Formula	System	Functional	Remark	Result
amorphous indium gallium zinc oxide with an atomic ratio of In:Ga:Zn = 3:1:1	O atom (bonded to 1 In and 2 Ga; 3.02 Å from the defect) at an O vacancy with one H 2.9 Å away (charge -1; as H on metal; the missing O was bonded to 2 In, 1 Ga and 1 Zn; the metals nearest to the vacant site are In at 1.4 Å, Ga at 1.7 Å, In at 2.5 Å, Zn at 2.5 Å and In at 3.6 Å)	r2SCAN	such values missed their lab check; a learned potential made the glass; metals trap two of the electrons, and in HSE06 such forms are almost never as stable as charge +1	¹⁷O NMR quadrupolar coupling parameter C_Q 4.98 MHz; quadrupole asymmetry parameter η 0.36
amorphous indium gallium zinc oxide with an atomic ratio of In:Ga:Zn = 2:3:1	O atom (bonded to 2 Ga and 2 Zn at 1.89 to 2.05 Å), quenched structure 6, no defects	HSE06 on r2SCAN geometries	such values missed their lab check; a learned potential made the glass	¹⁷O NMR quadrupolar coupling parameter C_Q -1.60 MHz
a-In2O3	O atom (bonded to 4 In; 3.11 Å from the defect) at an O vacancy (charge 0; the missing O was bonded to 4 In; nearest metals In at 1.9 Å, In at 2.1 Å, In at 2.3 Å, In at 2.8 Å and In at 3.9 Å)	HSE06 on r2SCAN geometries	such values missed their lab check; a learned potential made the glass; the structure isn't a minimum in HSE06; it may ionize in a larger cell	¹⁷O NMR quadrupolar coupling parameter C_Q 3.51 MHz
amorphous indium gallium zinc oxide with an atomic ratio of In:Ga:Zn = 2:1:2	O atom (bonded to 1 Ga and 3 Zn at 1.89 to 2.22 Å), quenched structure 6, no defects	r2SCAN	such values missed their lab check; a learned potential made the glass	¹⁷O NMR quadrupolar coupling parameter C_Q -2.02 MHz; quadrupole asymmetry parameter η 0.74